First-principles data

Calculations on a near-interface oxygen interstitial in SiO2/4H-SiC(11-20) (7.4 Å into 4H-SiC from interface 2, bonded to 1 C + 1 Si at charge 0 and to 4 Si at charge -2) with HSE06 (remark: one site in one model; one charge is only metastable; this method missed its lab check) yield an E_vert(-1 → 0) − EV in 4H-SiC of 3.21 eV, a relaxation energy after the vertical transition from charge -1 to 0 of 0.31 eV and a ΔQ (0/-1) of 0.9 amu^½ Å.